First-principles data

formula & symmetry & system & method & remark & result \\
\hline
ordered Hf0.5Zr0.5O2 & P2_1 & Br dopant on an O site (Br(O)), ordered alloy, lattice site 2a, coordination shell Zr ×2, Hf ×1, O ×1 at avg. 2.21 Å & DFT-HSE06 & the carriers may be the host's own; this method missed its lab check on levels & PL FWHM (300 K, hole capture, initial charge 0) 0.58 eV \\
HI adsorbed on Ir(111) precovered with 2.5 Me-amd per nm² & - & 1.61 nm² cell, Me-amd: N,N'-dimethylacetamidinate & rev-vdW-DF2 & - & d_I–H of the adsorbed species 1.69 Å \\
diamond cubic Si & Fd-3m & Zn on Si's site next to interstitial Li, charge 0, nearly C3v symmetry, atom: the defect's Li, with 1 Zn and 9 Si as neighbours & DFT-r2SCAN & a nearby empty level may soften the modes too much & largest principal self-force constant with all other atoms frozen 4.59 eV/Å²; on-site IFC (intermediate axis, other atoms fixed) 3.82 eV/Å²; on-site IFC (softest axis, other atoms fixed) 3.74 eV/Å² \\
grain boundary diffusion of Si along the Σ5 (310)[001] symmetric tilt grain boundary in fcc Rh & - & - & DFT-r2SCAN & this method missed its lab check & relative energy of substitutional Si, referenced to the most stable Si state there 0.00 eV; relative energy of the substitutional Si–vacancy pair on Rh sites, referenced to the most stable Si state there 1.21 eV; ΔE of the Si interstitial or interstitialcy vs. the most stable Si configuration there 0.03 eV \\
amorphous In-Ga-O with In:Ga = 1:2 & - & Ga atom (with a share of the trapped electrons; neighbours O at 1.87, 1.97 and 2.11 Å; nearest metal In at 2.64 Å; 1.78 Å from the defect) at an O vacancy (charge 0; the missing O was bonded to 2 In and 1 Ga; nearest metals In at 1.6 Å, Ga at 1.8 Å, In at 2.7 Å, Ga at 3.0 Å and Ga at 3.3 Å) & DFT-r2SCAN & such values missed their lab check; a learned potential made the glass & NQCC C_Q for Ga-71 -34.8 MHz; asymmetry parameter of the nuclear quadrupole interaction 0.35 \\
Ge(110) surface with each topmost Ge atom bonded to one H atom & - & etch step Br2(g) → Br (on a further Ge) + Br (on the site's own Ge), with the surface's Ge-Ge and Ge-Ge parted, and Ge-H formed (the first reaction of Br2 near the Ge-Ge chain bond of (*Ge)(*GeH)2GeH), 1.36 nm² surface cell & r2SCAN+rVV10 & this method missed its lab check on barriers; another bond may react more easily & activation energy from the adsorbed state 0.80 eV; transition-state energy relative to the separated reactants 0.43 eV; ΔE‡_rev 1.14 eV \\
bare Ta(110) surface & - & band of the bend of CH bonded to two C and two Ta (mixed with the C-C stretch of CH bonded to two C and Ta; the 5th highest in wavenumber of 9 such; 2 modes per cell) at the reacting site after the step RuCp2 → Ru(C5H5)* + C5H5*, cell area 1.2 nm² & r2SCAN+rVV10 & not checked against measurements; the product may have lower forms & out-of-plane IR intensity per cell 1.8 km/mol \\
near-surface N diffusion into the Al-terminated Al3Ti(110) slab & - & most weakly bound N adatom at a coverage of 5.7 atoms/nm² (4 per cell), the rest remaining adsorbed, from its most stable surface site to its most stable subsurface site within 2.15 Å of the surface & rev-vdW-DF2 + harmonic transition-state theory & not checked against measurements & decimal logarithm of the rate constant k in reciprocal seconds at 200 °C 8.2; decimal logarithm of the rate constant k in reciprocal seconds at 300 °C 9.0; decimal logarithm of the rate constant k in reciprocal seconds at 400 °C 9.6 \\
amorphous In-Ga-O with In:Ga = 1:5 & - & Ga atom (with a share of the trapped electrons; neighbours O at 1.85, 1.89 and 1.91 Å; nearest metal Ga at 2.39 Å; 1.63 Å from the defect) at an O vacancy holding one H (charge -1; as H on metal; the missing O was bonded to 1 In and 2 Ga; nearest metals Ga at 1.4 Å, Ga at 1.6 Å, In at 2.4 Å, Ga at 2.9 Å and Ga at 3.4 Å) & HSE06 ΔSCF on r2SCAN geometries & not checked against measurements; a learned potential made the glass; metals trap two of the electrons, and in HSE06 such forms are almost never as stable as charge +1; without the cell's charged background, about 0.2 eV higher per unit of positive charge & ΔBE(Ga 2p) relative to the Ga mean in the defect-free film -0.72 eV \\
β-Si3N4(0001) (6.0 NH2/nm², 6.0 NH/nm²) & - & N atom (in Cl3H3N2W; bonded to 2 H and N; accepting an H bond from N, donating an H bond to Cl) of the adsorbed product of the step N-WCl4* + N2H4 → N-WCl3(NHNH2)* + HCl (earlier: WCl5 binds at N-H and loses Cl as HCl), adsorbed at a surface density of 0.67 × 10¹⁴ per cm² & r2SCAN+rVV10 & the product may have lower forms & internuclear distance of the nitrogen-hydrogen bond 1.02 Å; N-N bond distance 1.43 Å; r(H···A) as hydrogen-bond acceptor from N–H 2.11 Å; H···acceptor distance of the hydrogen bond donated to Cl 2.39 Å; perpendicular height above the outermost heavy atom of the adsorbate-free substrate 2.6 Å \\
amorphous In-Zn oxide (In:Zn = 1:2) & - & O atom (bonded to 1 In and 3 Zn; 3.05 Å from the defect) at an O vacancy (charge 0; the missing O was bonded to 2 In and 1 Zn; nearest metals In at 1.6 Å, Zn at 1.6 Å, In at 2.1 Å, Zn at 2.9 Å and Zn at 3.2 Å) & HSE06 on r2SCAN geometries & such values missed their lab check; a learned potential made the glass & electric quadrupole coupling constant C_Q of the O-17 nucleus -2.05 MHz \\
NiSi & Pnma & As-C pair (As on Si's site and C off-centre on a vacant Ni site), MnP type structure, 96-site supercell, 3.41 Å apart, on lattice sites 3.93 Å apart, sharing 1 host neighbour, C beside 4 Si and 1 Ni & DFT-r2SCAN & - & d_min(C-Si) 1.89 Å; off-center displacement of C 0.92 Å \\
monoclinic HfO2(001) after amination, with bridge-bonded NH2 at 3.8 nm⁻² and bridge-bonded OH at 3.8 nm⁻² & - & surface Hf atom (bonded to 6 O; 1.7 Å below the adsorbate-free surface's top heavy atom) beside intact adsorbed Cl2, adsorbed at a surface density of 0.95 × 10¹⁴ per cm² & HSE06 ΔSCF on r2SCAN+rVV10 geometries & its lab check passed, but had no case like this; the surface is metastable, as it has a lower form; at best metastable, as a reacted form is lower; a bond of the surface opens; less sure for a transition metal in a compound & Hf 4f7/2 binding energy shift relative to the substrate peak 0.10 eV \\
rutile SnO2 & - & Co dopant on a Sn site (Co(Sn)), charge +1, spin 1, about C2v symmetry, nucleus: O with 1 Co at 1.81 Å and 2 Sn at 2.13 Å, 1.81 Å from the atom with the most spin & DFT-HSE06 & the ground state is unsure & isotropic hyperfine interaction with the oxygen-17 nucleus -0.14 MHz; ¹⁷O anisotropic hfi parameter (A∥ − a)/2 -9.99 MHz; eQV_zz/h at the ¹⁷O nucleus -7.39 MHz; nuclear quadrupole coupling asymmetry η 0.87; integrated spin magnetization in the atom's Voronoi volume 0.029 electrons; atomic p spin population ρp (PAW sphere) 0.022 electrons \\
F on O's site in amorphous InGaZnO4 of low density (4.75 g/cm³) & - & mean over sites & HISS & a learned potential made the glass; not checked against measurements & Fermi level, counted upwards from the conduction band minimum, at which the ion takes two electrons and parts into a neutral O vacancy and a distant ion (charge +1) 0.02 eV \\
the gas-phase dissociative ionization e⁻ + Te(SMe)2 → Te(SMe) + SMe⁺ (rearranged) + 2 e⁻ & - & - & r2SCAN-D4//ωB97X-D3(BJ) & not checked against measurements & Eth (thermochemical, 0 K) 10.01 eV \\